DFT results

Al in Fm-3m, freestanding 1.38 nm thick membrane with (111) surface orientation, made, d = 6 ML, current parallel to [10-1], T = 300 K / RPBE on rescaled r²SCAN geometries (remark: not checked against measurements) / ballistic conductance per width (Fermi level shifted by -0.2 eV): 23.2 G₀/nm / ballistic conductance per width (Fermi level shifted by -0.1 eV): 24.4 G₀/nm / ballistic conductance per width (Fermi level shifted by +0.1 eV): 23.0 G₀/nm / ballistic conductance per width (Fermi level shifted by +0.2 eV): 22.1 G₀/nm
NiAl in Pm-3m, Cl_i, energetically preferred site, Cl with 2 Ni and 2 Al neighbors, referenced to Cl2 gas / r²SCAN+rVV10 on rescaled r²SCAN geometries (remark: not checked against measurements; the small cell strains the interstitial, raising its energy) / solution energy (without zero-point energy): 5.63 eV / solution energy (with zero-point energy from r2SCAN): 5.68 eV
solid Gd(iPr-guan)3, molecular solid, P-1, 2 f.u. per primitive cell / rev-vdW-DF2 / density: 1.310 g/cm³ / lowest optical phonon wavenumber at Γ: 24 cm-1
Ge-doped polar orthorhombic Hf0.5Zr0.5O2 (Pca2₁) with Ge on 6.25% of cation sites, (111) film, -1% biaxial strain, one Hf15Zr15Ge2O64 SQS, lowest-barrier unconstrained switching path found, 32 f.u. / DFT-r2SCAN (remark: not checked against measurements) / switching barrier: 11.0 meV per formula unit
gas-phase electron-impact dissociative ionization e + AsOCl → AsO⁺ + Cl + 2e / r²SCAN-D4//ωB97X-D3(BJ) (remark: not checked against measurements) / thermochemical threshold energy at 0 K: 12.05 eV
cyclo[C(CH2)CHCHCHCHCH] adsorbed on Mo(110) precovered with 9.1 O per nm², supercell area of 1.75 nm² / rev-vdW-DF2 (remark: this method missed its lab check on clean surfaces) / formation energy (against CH4(g) and H2(g)): 5.56 eV
non-crystalline InGaZnO4, O atom (bonded to 1 In, 1 Ga and 1 Zn; 2.85 Å from the defect) at interstitial H (charge -1; as H on metal; nearest metals Ga at 1.8 Å, In at 2.0 Å, Zn at 2.3 Å, Ga at 2.9 Å and In at 3.2 Å) / HSE06 on r²SCAN geometries (remark: such values missed their lab check; a learned potential made the glass; usually not the lowest form at this charge; includes a lasting rearrangement of the glass) / quadrupole coupling C_Q of ¹⁷O: -3.44 MHz
tBuOH adsorbed on amorphous Al2O3 with 7.2 OH per nm², coverage 0.90 per nm², intact / r²SCAN+rVV10 (remark: one small patch, and a learned potential made the glass; the surface is metastable, as it has a lower form) / net Bader charge on the adsorbate: 0.01 e / vacuum level shift on adsorption: -0.88 eV
O vacancy in the interfacial region of orthorhombic Hf0.5Zr0.5O2(100) on amorphous SiO2, 3.3 Å into the amorphous SiO2 from interface 2, at a site bonded to 2 Si, Fermi level at the VBM of orthorhombic Hf0.5Zr0.5O2, against O2 molecules / HISS (remark: one site in one model; not checked against measurements) / formation energy (charge +2): 1.66 eV / formation energy (charge +1): 4.50 eV / formation energy (charge 0): 5.90 eV
zinc blende AlN with Mg on 4.17% of the cation sites and O on 4.17% of the anion sites, stress-free, one quasi-random Al46Mg2N46O2 cell / HSE06 on r²SCAN+rVV10 geometries (remark: not checked against measurements) / highest filled level relative to the wurtzite phase's (aligned at the anions): -0.04 eV / lowest empty level relative to the wurtzite phase's (aligned at the anions): -1.03 eV
clean Si(100)-p(2×2) with buckled dimers vs. amorphous SiO2 with 4.1 OH/nm², initial uptake of Ge2H6 with no inhibitor, p_precursor = 10 Pa / transition-state theory on rev-vdW-DF2//r²SCAN+rVV10 (no better than guessing on published processes) (remark: this method missed its lab check on sticking probabilities; first steps on ideal surfaces, not a film's selectivity; one patch of a glass that a learned potential made; the limits are for a further step that takes 1 s or no time; the slab has a lower form; this approach missed its lab check on selectivity) / lower limit of log10 of the uptake rate on bare Si over that on SiO2 (600 °C): 8.0 / upper limit of log10 of the uptake rate on bare Si over that on SiO2 (600 °C): 10.3
an O vacancy near the interface of SiO2 on the polar faces of GaN, 1.2 Å into the amorphous SiO2 from interface 1, the Ga face, (0001), of GaN against SiO2, at a site bonded to 1 Ga + 1 Si / TASK (remark: one site in one model; a metastable level in HSE06; the same calculation in HSE06 missed its lab check) / transition level above valence band of GaN (+2/+1): 1.99 eV / transition level above valence band of GaN (+1/0): 1.45 eV
ligand-exchange pathway from NbCl5 + Al(CH3)3 to Nb(CH3)Cl4 + Al(CH3)2Cl in the gas phase / ωB97X-D3(BJ) / reaction entropy at 298 K and 1 bar: 17.5 J/(mol K) / zero-point contribution to the reaction enthalpy: 2.8 kJ/mol
gaseous HfH2, name: hafnium dihydride / ωB97X-D3(BJ) / Hirshfeld charge on the Hf atom: 0.41 e / Hirshfeld charge on each H atom: -0.21 e
gas-phase dissociative electron attachment e⁻ + GeHMeCl → GeHMe⁻ + Cl / PBE0-D3(BJ)//ωB97X-D3(BJ) (remark: not checked against measurements) / thermochemical threshold energy at 0 K: 2.39 eV
pair of neutral V and Mn atoms in vacuum, energetically lowest electronic state obtained / scalar-relativistic r²SCAN / highest occupied orbital energy (1.1 Å apart): -3.93 eV / highest occupied orbital energy (1.2 Å apart): -3.98 eV / highest occupied orbital energy (1.3 Å apart): -4.07 eV / highest occupied orbital energy (1.4 Å apart): -4.21 eV / highest occupied orbital energy (1.5 Å apart): -4.38 eV / highest occupied orbital energy (1.6 Å apart): -4.23 eV
zinc blende ZnO with Mg on 16.7% of the cation sites, stress-free, one quasi-random Zn40Mg8O48 cell / DFT-PBEsol (remark: not checked against measurements) / lattice constant a: 4.550 Å
the gas-phase reaction InMe2Cl + H2O → InMeCl(OH) + CH4 / transition-state theory on ωB97M-V//PBE0-D3(BJ) (remark: not checked against measurements; the barrier from the reactants' complex may be much higher) / log10 of the rate per molecule in s⁻¹ under 100 Pa of the co-reactant (200 °C): -3.8 / log10 of the rate per molecule in s⁻¹ under 100 Pa of the co-reactant (300 °C): -2.6 / log10 of the rate per molecule in s⁻¹ under 100 Pa of the co-reactant (400 °C): -1.7
TiN in Fm-3m, interstitial iron diffusion / PBEsol on r²SCAN geometries (remark: not checked against measurements) / migration barrier (in all three dimensions): 0.75 eV / solution energy at the highest saddle (against bulk Fe): 7.11 eV
gaseous MoFCl3, name: trichlorofluoromolybdenum / ωB97M-V//ωB97X-D3(BJ) (remark: not checked against measurements) / vertical ionization energy: 9.34 eV / adiabatic ionization energy: 9.11 eV / vertical electron affinity: 1.90 eV / adiabatic electron affinity: 2.77 eV / anion vertical detachment energy: 3.71 eV
Ba-substituted perovskite SrTiO3 (1 Ba on Sr sites per 4 formula units), (001) film clamped to the lattice of LaNiO3, space group Cmm2 / r²SCAN+rVV10 (remark: not checked against measurements; for one orientation of the dopants) / calculated band gap: 2.47 eV
the aqueous equilibrium CH2O2 ⇌ CHO2⁻ + H⁺, ligand, in any protonation state: formate / PBE0-D3(BJ)/SMD//B3LYP-D4 with no outer waters and a literature proton hydration energy (remark: the same calculation in ωB97M-V/SMD missed its lab check; the method's mean absolute error on like measurements is 3.8 log units) / pKa at 25 °C: 6.6
Rh atom occupying an Zr site in amorphous Ru50Zr50, averaged over the different sites / DFT-r2SCAN (remark: this method missed its lab check; a learned potential made the glass; some hops end in hardly any well; only 1 site gave a value; sites were chosen for an easy hop of the host's atom) / activation energy of the vacancy hop relative to Zr's own (barrier difference less binding): 0.12 eV
atomic iodine overlayer on ZrSi2(021) (Si termination, c < a < b), supercell area of 0.92 nm² / r²SCAN+rVV10//rev-vdW-DF2 (remark: not checked against measurements) / mean formation energy per adsorbate (1.1 per nm², against I2(g)): -2.06 eV / mean formation energy per adsorbate (2.2 per nm², against I2(g)): -2.02 eV / mean formation energy per adsorbate (3.3 per nm², against I2(g)): -1.90 eV / mean formation energy per adsorbate (4.4 per nm², against I2(g)): -1.77 eV / mean formation energy per adsorbate (5.5 per nm², against I2(g)): -1.69 eV / mean formation energy per adsorbate (6.6 per nm², against I2(g)): -1.59 eV